DFT results

A two-dimensional crystal of CaMgSbI [R-3m] (2 layers) was studied in HSE12+SOC, where its effective mass of electrons equals 0.25 m_e.
BiSbSSe2 [Pm] was studied in DFT-LDA (remark: doubtful: the gap is so narrow that the bands may be inverted), where its effective mass of electrons equals 0.17 m_e.